Simulation summary

crystal & functional & separation work [J/m^2] & shortest interfacial contact distance [Å] & interfacial dipole [eV] \\
\hline
rhombohedral BaTiO3(11-20) deposited on cubic BaSnO3(110), fit 4 & r2SCAN+rVV10 & 1.61 & 2.01 & -0.131 \\